First-principles data

[r2SCAN with HSE06 band edges] monoclinic ZrO2 [P21/c], As on O's site, on the 4e site with 3 Zr + 1 O neighbours at a mean 2.21 Å (remark: a further charge may be stable; this method missed its lab check): maximum stable charge state, q_max = 5 e, minimum stable charge state = -1 e
[dielectric-dependent r2SCAN hybrid on r2SCAN geometries] GaAs [F-43m], Mg on Ga's site at the Ga core of the Lomer edge dislocation, Burgers vector 1/2⟨110⟩, line along ⟨110⟩, glide plane (001), core structure: 5/7 ring, one defect per 16.0 Å of line (remark: the same calculation in r2SCAN missed its lab check in Si; includes the potential of a charged line, which depends on the cell; the crystal between the cell's cores is strongly sheared): dislocation binding energy of the defect with charge -1, positive if attractive = 0.42 eV
[HISS] diamond cubic elemental silicon, B–In complex (B_Si–In_Si), total magnetic moment 0 μB for q = 0 and 1 μB for q = -1 (remark: the spin is unsure; such barriers missed their lab check, and real ones can be far lower): Marcus electron-capture barrier, q = 0 = 0.62 eV, activation barrier for capture of a hole at charge -1, Marcus model = 0.01 eV
[r2SCAN + Boltzmann transport] atomically smooth, adsorbate-free Al-terminated Al8Mo3(100) in the C2/m structure, cut with its top layer 0.37 Å above the next (Al) layer, termination variant 1, primitive surface cell, cell with β = 101° (remark: this method missed its lab check on pure metals): complement of the specularity parameter, 1 - p (0 for specular scattering) = 0.128, ⟨Δρ·d⟩ per surface, average over current directions, thick film = 154.84 μΩ cm nm, thickness-normalized surface resistivity contribution, Δρ·t per surface, thick film, [010] current direction = 98.75 μΩ cm nm, thickness-normalized surface resistivity contribution, Δρ·t per surface, thick film, [001] current direction = 208.57 μΩ cm nm, degree of diffuse electron scattering 1 - p without relaxation (0 when purely specular) = 0.127, resistivity size-effect coefficient per surface, Δρ × t, thick-film limit, diffuse limit (p = 0) = 1209.72 μΩ cm nm
[transition-state theory on rev-vdW-DF2//r2SCAN+rVV10] clean (0001) surface of ruthenium, reaction [C8H10N]* + Hf(NMe2)4 → NMe2* + [C8H10N]Hf(NMe2)3* (Hf(NMe2)4 = tetrakis(dimethylamido)hafnium) at a full inhibitor layer of N,N-dimethylaniline (bound by PhNMe2 → C8H10N* + ½ H2; 1.9 per nm²), at a gas pressure of 10 Pa, in a 1.57 nm² simulation cell (remark: not checked against measurements; a structure isn't fully relaxed; from a constrained structure, not a true saddle; the final products' energy is unknown; with estimated vibrations): log10(r_net / s⁻¹) per site at 150 °C, competing reactions neglected = -47.3, log10(r_net / s⁻¹) per site at 250 °C, competing reactions neglected = -39.5, log10(r_net / s⁻¹) per site at 350 °C, competing reactions neglected = -34.2
[DFT (r2SCAN)] monoclinic HfO2 [P21/c], C on O's site next to a vacancy of O, charge -2, on the O site with 4 Hf at 2.14 to 2.25 Å: Bader partial charge q on one hafnium atom lying 1.7 Å from the defect center = 2.30 e, Bader partial charge q on one hafnium atom lying 1.8 Å from the defect center = 2.33 e, Bader partial charge q on one oxygen atom lying 2.8 Å from the defect center = -1.32 e, Bader partial charge q on one hafnium atom lying 2.8 Å from the defect center = 2.00 e, Bader partial charge q on one hafnium atom lying 2.9 Å from the defect center = 2.50 e, Bader charge of one O atom 2.9 Å from the defect center (lower value of the 2 types at that distance) = -1.38 e
[LAK on r2SCAN geometries] amorphous InGaZnO4, In atom (neighbours O at 2.04, 2.04, 2.12 and 2.15 Å; nearest metal Ga at 2.94 Å; 2.48 Å from the defect) at an O vacancy (charge +2; the missing O was bonded to 2 In and 2 Zn; nearest metals Zn at 2.0 Å, In at 2.2 Å, In at 2.5 Å, Zn at 2.6 Å and Ga at 3.1 Å) (remark: such values missed their lab check, which had only other elements; a learned potential made the glass; includes a lasting rearrangement of the glass): ¹¹⁵In nuclear quadrupole coupling constant (C_Q) = -207 MHz, quadrupolar asymmetry parameter ηQ = 0.84
[DFT (r2SCAN)] 4H-SiC [P63mc], P on C's site next to a vacancy of Si, on the hexagonal site of Si and the quasi-cubic site of C, net spin 0 μB at charge -1 and 1 μB at charge -2, in a metastable form at charge -2 (remark: the same atoms are lower as another defect): ΔQ (-1/-2) = 1.79 amu^½ Å, maximum ionic displacement between the -1 and -2 charge states = 0.25 Å